{"formula": "LaTa2Ni9", "sg": "R-3m", "xc": "r²SCAN", "Fermi-level density of states [per eV per atom]": 0.68}
{"formula": "Sc2CoP", "sg": "Amm2", "xc": "r²SCAN", "Fermi-level density of states [per eV per atom]": 0.44}